DFT results

When Fe_In substitutional defect at a 90° Shockley partial with In core in cubic indium(III) phosphide (InP) (space group F-43m) (Burgers vector 1/6⟨112⟩, line along ⟨110⟩, glide plane (111), core structure: glide set, with the double-period reconstruction, one defect per 16.7 Å of line) is calculated with DFT (r2SCAN), the shortest interatomic distance from Fe in the bulk crystal (charge state -1) is 2.38 Å, the net charge on the iron atom from Löwdin population analysis, for the bulk defect with total charge -1 is 0.98 e and the local magnetic moment of Fe in the bulk host, charge state -1 (Hirshfeld partitioning) is 3.34 Bohr magnetons.
We ran DFT (r2SCAN) on Fe on Zn's site at the Se core of the 30° Shockley partial in ZnSe (space group F-43m) (Burgers vector 1/6⟨112⟩, line along ⟨110⟩, glide plane (111), lowest core structure found, one defect per 16.0 Å of line) and found that its dNN(Fe) at the dislocation core, q = 0 is 2.39 Å, its net atomic charge of Fe at the dislocation core from Löwdin population analysis, charge state 0 is 0.99 e, its m_Hirshfeld(Fe) at the dislocation core, q = 0 is 3.48 Bohr magnetons, its distance from the dislocation core center to the most stable site, q = 0 is 0.4 Å and its ΔV/V (Voronoi) of its most favorable site in the clean core (q = 0) is -2.1 %.